DFT results

amorphous InGaZnO4 (a-InGaZnO4), In atom (bonded to 5 O; 3.74 Å from the defect) at an O vacancy holding one H (charge -1; as H on metal; the missing O was bonded to 1 In and 2 Zn; nearest metals Zn at 1.9 Å, In at 2.2 Å, Zn at 2.4 Å, Ga at 3.0 Å and Zn at 3.5 Å); r²SCAN (remark: not checked against measurements; a learned potential made the glass; metals trap two of the electrons, and in HSE06 such forms are almost never as stable as charge +1; without the cell's charged background, about 0.2 eV higher per unit of positive charge; with the core hole its sign may differ); initial-state In 1s binding-energy shift (relative to its element's mean in the defect-free film) 0.32 eV; initial-state In 1s binding-energy shift (relative to the same atom without the defect) 0.25 eV